DFT results

amorphous InGaZnO4 (cooled at 270 K/ps), O atom (bonded to 3 In and 1 Zn; 3.78 Å from the defect) at interstitial H (charge +1; as a hydroxyl; nearest metals Zn at 2.6 Å, Zn at 2.6 Å, Zn at 2.7 Å, In at 2.9 Å and Ga at 3.1 Å)
functional: r²SCAN
remark: not checked against measurements; a learned potential made the glass; without the cell's charged background, about 0.2 eV higher per unit of positive charge; with the core hole its sign may differ
initial-state O 1s binding energy relative to the average for oxygen in the defect-free film: -0.10 eV
initial-state O 1s core-level binding energy shift relative to the same atom in the defect-free structure: 0.08 eV

bare monoclinic HfO2(-111), one impact of a neutral 25 eV Ar atom, incident along the normal, aimed at a point 0.1 Å from the middle of the widest gap between the top atoms, on a line that passes 0.30 Å from O 2.0 Å below the top and 1.78 Å from Hf 1.5 Å below the top, slab at 0 K, depths below the host's highest atom, negative above it
functional: r2SCAN molecular dynamics
remark: one trajectory, not a mean
increase in potential energy at t = 154.3 fs: 10.44 eV